DFT results

zinc-blende CdTe (F-43m), As on Te's site, net spin 1 μB at charge 0 and 0 μB at charge -1
functional: HISS
remark: one charge is never the lowest (negative U)
mass-weighted displacement ΔQ between charge states 0 and -1: 4.69 amu^½ Å
maximum atomic displacement between charge states 0 and -1: 0.29 angstrom

wurtzite AlN (P63mc), Be on Al's site next to Ge on Al's site, charge -1, spin 1/2, about Cs symmetry, nucleus: Ge with 4 N at 1.95 to 2.00 Å, part of the defect and with the most spin
functional: DFT-HSE06
remark: this charge is never the stable one; the sign means little, as η is near 1
nuclear quadrupole coupling constant C$_{Q}$ of ⁷³Ge: -18.7 MHz
quadrupole asymmetry parameter: 0.93

orthorhombic TiSi$_{2}$ (Cmcm), K diffusion by exchange with a vacancy, Si-site substitution plus Si vacancy, a < c < b cell convention, element-rich limits at the elemental phases or spontaneous vacancy onset, ignoring other compounds
functional: optB86b-vdW on r²SCAN geometries
remark: the same calculation in r2SCAN missed its lab check; diffusion in real samples may be far faster
Q with thermal equilibrium vacancies (Ti-rich limit): 0.29 eV
Q with thermal equilibrium vacancies (Si-rich limit): 1.14 eV

a-Ga-Zn-O (cation ratio Ga:Zn = 1:1), O atom (neighbours Ga at 1.83 Å (which has 4 O), Ga at 1.84 Å (4 O), Zn at 1.97 Å (3 O); 3.55 Å from the defect) at an O vacancy with one H 2.8 Å away (charge -1; as H on metal; the missing O was bonded to 2 Ga and 1 Zn; the metals nearest to the vacant site are Ga at 1.5 Å, Zn at 1.9 Å, Ga at 2.1 Å, Zn at 3.3 Å and Ga at 3.4 Å)
functional: HSE06 ΔSCF on r²SCAN geometries
remark: not checked against measurements; a learned potential made the glass; metals trap two of the electrons; without the cell's charged background, about 0.2 eV higher per unit of positive charge
XPS chemical shift ΔE$_{b}$ of the O 1s level relative to its mean in the defect-free film: 0.01 eV